Computed values

Crystal  System  Theory  Remark  Participation of the named motion in the band [%]
α-cristobalite SiO2(101) surface with 4.9 single silanol groups per nm²  band of the bend of OH bonded to Si (mixed with the motion of the slab's own bonds; Si-O stretch of OH bonded to Si; the lower in wavenumber of 2 such; 2 modes per cell) at the reacting site after the step O-HfCl3* + HCOOH → O-HfCl2(O2CH)* + HCl (earlier: HfCl4 binds at O-H and loses Cl as HCl), 1.6 nm² per periodic cell  r2SCAN+rVV10  the product may have lower forms; less sure, as it couples to atoms that were held  64
uncovered (110) face of molybdenum  band of the bend of CH bonded to two C and two Mo (mixed with the C-C stretch of CH bonded to two C and two Mo; the highest in wavenumber of 5 such; one mode per cell) at the reacting site after the step C5H5* → C5H4* + H* (earlier: Cp is adsorbed alone), 1.1 nm² per periodic cell  r2SCAN+rVV10  the product may have lower forms  46